First-principles data

Within RPBE//rev-vdW-DF2, the Langmuir–Hinshelwood step MoCl₅* + H* → MoCl₄* + HCl* on the (321) surface of Mo precovered with 10.8 H per nm² (surface cell area 1.11 nm²) (remark: it may split as it lands; the barrier may be far too high, as the path may not begin at the reactant's lowest pose; the layer rearranges into a higher form than its reference, and a lower one may exist; the path's real top is probably higher; only an estimate, as no saddle converged) is found to have an activation barrier from the separately adsorbed reactants of 1.78 eV. Within RPBE//rev-vdW-DF2, the reaction Ru(dmpd)2* + O* → Ru(dmpd)* + CH3C(CH2)CHC(CH3)CH2O* on Ru(10-11) (dmpd: 2,4-dimethylpentadienyl) (remark: the path may rise further; a lower path, on which other bonds change too, may exist; only an estimate, as no saddle converged) is found to have an activation barrier from the separately adsorbed reactants of 0.88 eV.